Computed values

We ran r2SCAN on monoclinic Zr₃Fe₂Ge₄ (space group C2/m, #12) and found that its elastic constant C44 is 59.5 GPa, its elastic constant C55 is 72.6 GPa, its elastic constant C66 is 92.9 GPa, its elastic constant C15 is 9.6 GPa, its elastic constant C25 is 6.4 GPa and its elastic constant C35 is -23.4 GPa.